1. theta-alumina, gallium–nitrogen complex (Ga_Al–N_O), charge 0, spin 1/2, on the Al site with 4 O at a mean 1.77 Å and the O site with 3 Al at a mean 1.79 Å, about C1 symmetry, nucleus: Al with 5 O at 1.88 to 2.02 Å and 1 N at 1.90 Å, 1.9 Å from the atom with the most spin: DD-PBE0 on HSE06 geometries aluminum-27 nuclear quadrupole coupling eQV_zz/h -7.80 MHz, N↑ − N↓ in the atom's Voronoi cell -0.002 electrons
2. (2×1)-reconstructed Si(100) surface with each dimer atom capped by one F, C atom (bonded to 3 H and N; C-N 1.45 Å; one of 4 alike) of intact adsorbed ZrCp(NMe2)3, coverage 0.85 per nm²: HSE06 ΔSCF on r²SCAN+rVV10 geometries (remark: its lab check passed, but had no case like this; at best metastable, as a reacted form is lower) binding energy E_b of the carbon 1s level with respect to the vacuum level of the surface without adsorbates (calibrated to one measured line) 291.46 eV
3. free-standing (211) slab of antipolar orthorhombic (Pbca) Hf0.5Zr0.5O2 with 5 cation layers, indexed on a 10.0 × 5.2 × 5.1 Å cell, Hf and Zr in alternate planes, with 4 × (O replaced by 2 F) on each face per 90 Å² cell: r²SCAN+rVV10 (remark: not checked against measurements; the k-mesh can miss a band edge) electron affinity E_ea of the termination with the higher vacuum energy, using the bulk conduction band edge 3.86 eV, E_ea relative to the bulk conduction-band edge (face with the lower vacuum energy) 3.79 eV
4. bare a-InGaZnO4, C atom (in C4H12HfN2; bonded to 3 H and N; one of 4 alike) of the adsorbed product of the step Hf(NMe2)3* → Hf(NMe2)2* + NMe2* (earlier: Hf(NMe2)4 dissociates at its bond to NMe2), coverage 0.86 per nm²: r²SCAN on r²SCAN+rVV10 geometries (remark: one small patch, and a learned potential made the glass; the product may have lower forms) C Bader charge (ground state) 0.40 e, q_Bader(C) with the core hole (hole charge included) -0.74 e, increase in the adsorbate's Bader electron population with the core hole (an overestimate of the charge transfer) 0.21, spread of initial-state C 1s binding-energy shifts over like sites (maximum minus minimum) 0.77 eV
5. bare monoclinic ZrO2(001), C atom (in C5H7O2; bonded to 3 H and C; one of 2 alike) of reacted acetylacetone (enol) (split into C5H7O2 (on Zr) and H (on O)), coverage 0.93 per nm²: r²SCAN ΔSCF on r²SCAN+rVV10 geometries (remark: its lab check passed, but had no case like this; the surface is metastable, as it has a lower form; other products may be lower) binding energy E_b of the carbon 1s level with respect to the vacuum level of the surface without adsorbates (calibrated to one measured line) 290.80 eV
6. Nb adatom on Al(111): RPBE (remark: the same calculation in r2SCAN+rVV10 missed its lab check on barriers; functionals disagree on its spin) lowest hopping diffusion barrier 0.143 eV, activation energy for adatom exchange with a surface atom 0.421 eV
7. reaction N2H4* → 2 NH2* on Ru(10-15) precovered with 1.2 dmbd per nm², 1.69 nm² cell, dmbd: 2,3-dimethylbutadiene: harmonic transition-state theory on rev-vdW-DF2 (remark: this method missed its lab check on clean surfaces' barriers) log10(k_1/s⁻¹), forward step, T = 200 °C 9.7, log10(k_1/s⁻¹), forward step, T = 300 °C 10.4, log10(k_1/s⁻¹), forward step, T = 400 °C 10.9, log10(k_rev/s⁻¹) at 300 °C, per site at unit coverages -13.2
8. amorphous ternary oxide containing indium and gallium in a mole ratio of 1 to 2, H atom (neighbours Ga at 1.64 Å (which has 4 O), In at 1.96 Å (4 O); nearest O at 2.54 and 2.55 Å) at an O vacancy holding one H (charge +1; as H on metal; the missing O was bonded to 1 In and 2 Ga; nearest metals Ga at 1.9 Å, In at 2.2 Å, Ga at 2.3 Å, Ga at 3.1 Å and Ga at 3.7 Å): HSE06 on r²SCAN geometries (remark: such values missed their lab check, which had only other elements; a learned potential made the glass) NQCC C_Q for ²H 0.094 MHz, η (EFG) 0.01